Simulation summary

Cu(111) (clean surface), pentanenitrile adsorbed, 0.88 nm² supercell / r2SCAN+rVV10 / closest N···Cu contact, N of the molecule to Cu of the surface: 1.96 Å / Q_Bader(adsorbate): -0.06 e